Computed values

formula	system	functional	remark	electronic reaction energy ΔE_r [eV]	Gibbs reaction energy at 200 °C, all gases at 1 bar each [eV]	Gibbs reaction energy at 300 °C, all gases at 1 bar each [eV]	Gibbs reaction energy at 400 °C, all gases at 1 bar each [eV]
reaction 3 Rh(C2H4)2Cp(g) + 4 SiH3N(CH3)2(g) → Rh3Si4(s) + 3 CpH(g) + 4 CH3NCH2(g) + 6 C2H4(g) + 13/2 H2(g)	-	optB88-vdW//rev-vdW-DF2	this method missed its lab check, putting depositions too far uphill	1.60	-7.52	-9.20	-10.88
reaction Nb(CH3O)5(g) + 2 SiCl4(g) → NbSi2(s) + 5 CO(g) + 7/2 H2(g) + 8 HCl(g)	-	rev-vdW-DF2	this method missed its lab check, putting depositions too far uphill	15.51	4.92	3.10	1.27
reaction 3 MoO2I2(g) + SiH(CH3)3(g) → Mo(s) + 2 MoOI3(g) + SiO(g) + 3 CO(g) + 5 H2(g)	-	RPBE//rev-vdW-DF2	this method missed its lab check, putting depositions too far uphill	9.08	3.57	2.63	1.67
the reaction 2 Ni(tmeda)Cl2(g) + 4 Si2Cl6(g) → Ni2Si(s) + 2 tmeda(g) + 7 SiCl4(g)	tmeda: tetramethylethylenediamine	RPBE//rev-vdW-DF2	this method missed its lab check, putting depositions too far uphill	-4.12	-6.40	-6.80	-7.19
the reaction Ir(acac)3(g) + 45/4 O2(g) → Ir(s) + 9 CO2(g) + 6 CO(g) + 6 H2(g) + 9/2 H2O(g)	acac: acetylacetonate	rev-vdW-DF2	this method missed its lab check, putting depositions too far uphill	-37.49	-47.66	-49.49	-51.33
reaction 7/2 [AlH(CH3)2]2(g) + TiF4(g) → TiAl2(s) + 4 Al(CH3)2F(g) + AlH2(CH3)(g) + 5 CH4(g)	-	rev-vdW-DF2	this method missed its lab check, putting depositions too far uphill	-1.54	-4.86	-5.58	-6.28
reaction Sc(acac)3(g) + 6 Al(CH3)3(g) → Al3Sc(s) + 3 Al(acac)(CH3)2(g) + 4 CH3CCH(g) + 10 H2(g)	acac: acetylacetonate	rev-vdW-DF2	this method missed its lab check, putting depositions too far uphill	9.31	2.92	1.92	0.90
reaction 1/2 [RuCl2(CO)3]2(g) + 2 HI(g) → Ru(s) + 3 CO(g) + I2(g) + 2 HCl(g)	-	rev-vdW-DF2	this method missed its lab check, putting depositions too far uphill	3.18	0.62	0.12	-0.37